{"compound": "SiMe3(NHSiMe3) adsorbed on Ge(100)-(2×1), with one OH and one H on each dimer, and every OH on the same side of the row", "system": "coverage 0.78 per nm², intact", "method": "r2SCAN+rVV10", "E_def(surface) [eV]": 0.07, "distortion energy of the adsorbate, E_dist,ads [eV]": 0.06, "interaction energy of the deformed adsorbate and surface [eV]": -1.04, "E_ads,nl (nonlocal dispersion part of the adsorption energy) [eV]": -0.47}